With ωB97M-V//ωB97X-D3(BJ), we obtain for gaseous NiMe2(tmeda) (name: dimethyl(tetramethylethylenediamine)nickel) a Ni 3d share of the orbital emptied by vertical ionization of 88 %, a Ni 4s share of the orbital emptied by vertical ionization of 8 % and a root-mean-square radius of the orbital emptied by vertical ionization of 0.9 Å.